Computed values

1. Ba1 Ce1 N2 (P6_3/mmc): r2SCAN meta-GGA calculated density 6.83 g/cm^3, formation energy with respect to competing phases 18 meV per atom, cohesive energy of the solid 5.16 eV atom⁻¹